DFT results

At the GGA-PBEsol level, a neutral Sn antisite on the Si site in Sn2GeSiO8 [P2/m, no. 10] (48-atom supercell) shows a mean radial shift ⟨Δr⟩ of the defect's first neighbours (negative if inward) of 0.201 angstrom and a maximum change in position of a host atom of 0.214 angstrom.

At the GGA-PBEsol level, a neutral Sc vacancy (site 2 of 3) in Sc5Al2N7 [C2/m, no. 12] (42-atom supercell) shows a mean radial shift ⟨Δr⟩ of the defect's first neighbours (negative if inward) of 0.113 angstrom and a maximum change in position of a host atom of 0.165 angstrom.

At the r2SCAN meta-GGA level, a neutral Ag antisite on the Zr site in ZrAg [R-3m, no. 166] (32-atom supercell) shows a mean radial shift ⟨Δr⟩ of the defect's first neighbours (negative if inward) of 0.003 angstrom and a maximum change in position of a host atom of 0.069 angstrom.

According to GGA-PBE, a neutral C vacancy (site 3 of 5) in SnSi4C5 [P3m1] (30-atom cell) has a mean radial shift ⟨Δr⟩ of the defect's first neighbours (negative if inward) of -0.102 angstrom and a maximum change in position of a host atom of 0.163 angstrom.

At the GGA-PBE level, a neutral Ge vacancy (site 14 of 15) in ordered Ge0.9375Si0.0625 [Pm, no. 6] (32-atom supercell) shows a mean radial shift ⟨Δr⟩ of the defect's first neighbours (negative if inward) of -0.202 angstrom and a maximum change in position of a host atom of 0.427 angstrom.

According to GGA-PBEsol, a neutral Zn-on-Se antisite in zinc-blende ZnSe [F-43m] (32-atom cell) has a mean radial shift ⟨Δr⟩ of the defect's first neighbours (negative if inward) of 0.041 angstrom and a maximum change in position of a host atom of 0.041 angstrom.

At the GGA-PBEsol level, a neutral Sn vacancy in cassiterite (tin(IV) oxide) (24-atom supercell) shows a mean radial shift ⟨Δr⟩ of the defect's first neighbours (negative if inward) of 0.085 angstrom and a maximum change in position of a host atom of 0.097 angstrom.

At the GGA-PBEsol level, a neutral Si vacancy in FeSi-type ruthenium monosilicide (32-atom supercell) shows a mean radial shift ⟨Δr⟩ of the defect's first neighbours (negative if inward) of -0.041 angstrom and a maximum change in position of a host atom of 0.101 angstrom.

At the GGA-PBEsol level, a neutral Ga-on-Al antisite in Ga2AlAs3 [Imm2] (30-atom cell) shows a mean radial shift ⟨Δr⟩ of the defect's first neighbours (negative if inward) of 0.005 angstrom and a maximum change in position of a host atom of 0.005 angstrom.

At the GGA-PBEsol level, a neutral N vacancy (site 1 of 3) in Ga2AlN3 [Cmc21, no. 36] (24-atom supercell) shows a mean radial shift ⟨Δr⟩ of the defect's first neighbours (negative if inward) of -0.054 angstrom and a maximum change in position of a host atom of 0.097 angstrom.

According to DFT-LDA, a neutral Sr antisite on the Ti site in tausonite (strontium titanium oxide) (35-atom supercell) has a mean radial shift ⟨Δr⟩ of the defect's first neighbours (negative if inward) of 0.224 angstrom and a maximum change in position of a host atom of 0.524 angstrom.

At the GGA-PBEsol level, a neutral Pb antisite on the Se site in ordered PbS0.5Se0.5 [P4/nmm, no. 129] (32-atom supercell) shows a mean radial shift ⟨Δr⟩ of the defect's first neighbours (negative if inward) of 0.065 angstrom and a maximum change in position of a host atom of 0.136 angstrom.

According to r2SCAN meta-GGA, a neutral O vacancy (next to 1 Al and 2 Nb) in aluminum orthoniobate [Pbcn, no. 60] (48-atom supercell) has a mean radial shift ⟨Δr⟩ of the defect's first neighbours (negative if inward) of 0.052 angstrom and a maximum change in position of a host atom of 0.118 angstrom.

At the DFT-LDA level, a neutral Cu vacancy (site 1 of 4) in PdCu7 [Pmmm, no. 47] (32-atom supercell) shows a mean radial shift ⟨Δr⟩ of the defect's first neighbours (negative if inward) of -0.031 angstrom and a maximum change in position of a host atom of 0.051 angstrom.

According to PBE+D3(BJ), a neutral Zn antisite on the Cu site in CuZnCl4 [P-4m2, no. 115] (24-atom supercell) has a mean radial shift ⟨Δr⟩ of the defect's first neighbours (negative if inward) of 0.037 angstrom and a maximum change in position of a host atom of 0.042 angstrom.

According to GGA-PBEsol, a neutral C vacancy (next to 4 Si) in PbSi2C3 [P63mc, no. 186] (36-atom supercell) has a mean radial shift ⟨Δr⟩ of the defect's first neighbours (negative if inward) of 0.014 angstrom and a maximum change in position of a host atom of 0.243 angstrom.

At the PBE+D3(BJ) level, a neutral Se vacancy (site 2 of 2) in epsilon-indium(II) selenide [P-6m2, no. 187] (32-atom supercell) shows a mean radial shift ⟨Δr⟩ of the defect's first neighbours (negative if inward) of -0.267 angstrom and a maximum change in position of a host atom of 0.271 angstrom.

According to DFT-LDA, a neutral Ga-on-P antisite (site 1 of 2) in Ga4P3N [Amm2] (32-atom cell) has a mean radial shift ⟨Δr⟩ of the defect's first neighbours (negative if inward) of 0.050 angstrom and a maximum change in position of a host atom of 0.114 angstrom.

According to r2SCAN meta-GGA, a neutral Ti vacancy (site 1 of 2) in Hf2Ti4C3N3 [C2, no. 5] (36-atom supercell) has a mean radial shift ⟨Δr⟩ of the defect's first neighbours (negative if inward) of 0.114 angstrom and a maximum change in position of a host atom of 0.159 angstrom.

At the GGA-PBE level, a neutral N vacancy (site 4 of 4) in Sc5InN6 [Cmmm, no. 65] (24-atom supercell) shows a mean radial shift ⟨Δr⟩ of the defect's first neighbours (negative if inward) of 0.022 angstrom and a maximum change in position of a host atom of 0.184 angstrom.

According to GGA-PBE, a neutral Zn vacancy (site 1 of 3) in MgHgZn3S5 [Cm] (30-atom cell) has a mean radial shift ⟨Δr⟩ of the defect's first neighbours (negative if inward) of 0.011 angstrom and a maximum change in position of a host atom of 0.235 angstrom.

According to GGA-PBEsol, a neutral Zr vacancy in rutile-type zirconium oxide (24-atom supercell) has a mean radial shift ⟨Δr⟩ of the defect's first neighbours (negative if inward) of 0.444 angstrom and a maximum change in position of a host atom of 1.046 angstrom.

According to r2SCAN meta-GGA, a neutral In antisite on the Au site in RbAu4In2 [I4/mcm, no. 140] (28-atom supercell) has a mean radial shift ⟨Δr⟩ of the defect's first neighbours (negative if inward) of 0.014 angstrom and a maximum change in position of a host atom of 0.264 angstrom.

At the PBE+D3(BJ) level, a neutral W antisite on the Nb site (next to 6 S) in Nb2W2S7Se [P3m1, no. 156] (36-atom supercell) shows a mean radial shift ⟨Δr⟩ of the defect's first neighbours (negative if inward) of -0.039 angstrom and a maximum change in position of a host atom of 0.041 angstrom.

At the GGA-PBEsol level, a neutral Mn vacancy in barium manganese trioxide [Pm-3m, no. 221] (40-atom supercell) shows a mean radial shift ⟨Δr⟩ of the defect's first neighbours (negative if inward) of 0.220 angstrom and a maximum change in position of a host atom of 0.220 angstrom.

According to GGA-PBEsol, a neutral Sb antisite on the Al site in In3AlN3Sb [Pmm2, no. 25] (32-atom supercell) has a mean radial shift ⟨Δr⟩ of the defect's first neighbours (negative if inward) of 0.483 angstrom and a maximum change in position of a host atom of 0.495 angstrom.

According to r2SCAN meta-GGA, a neutral Ta vacancy in TaRu3 [Pm-3m, no. 221] (32-atom supercell) has a mean radial shift ⟨Δr⟩ of the defect's first neighbours (negative if inward) of -0.105 angstrom and a maximum change in position of a host atom of 0.105 angstrom.

At the GGA-PBE level, a neutral Cu vacancy in TiCu [P-6m2, no. 187] (36-atom supercell) shows a mean radial shift ⟨Δr⟩ of the defect's first neighbours (negative if inward) of -0.048 angstrom and a maximum change in position of a host atom of 0.212 angstrom.

According to GGA-PBE, a neutral Cd vacancy in cubic spinel cadmium indium oxide (28-atom supercell) has a mean radial shift ⟨Δr⟩ of the defect's first neighbours (negative if inward) of 0.128 angstrom and a maximum change in position of a host atom of 0.135 angstrom.

According to r2SCAN meta-GGA, a neutral Ta vacancy in TaWMo [I4mm, no. 107] (27-atom supercell) has a mean radial shift ⟨Δr⟩ of the defect's first neighbours (negative if inward) of -0.016 angstrom and a maximum change in position of a host atom of 0.037 angstrom.

At the GGA-PBEsol level, a neutral Al antisite on the Ga site (site 1 of 3) in ordered Ga0.6Al0.4P [Cm, no. 8] (30-atom supercell) shows a mean radial shift ⟨Δr⟩ of the defect's first neighbours (negative if inward) of 0.006 angstrom and a maximum change in position of a host atom of 0.007 angstrom.

At the GGA-PBEsol level, a neutral Si-on-Ge antisite (next to 2 Pb and 2 Si) in PbSi3Ge4 [P-4m2] (32-atom cell) shows a mean radial shift ⟨Δr⟩ of the defect's first neighbours (negative if inward) of -0.038 angstrom and a maximum change in position of a host atom of 0.040 angstrom.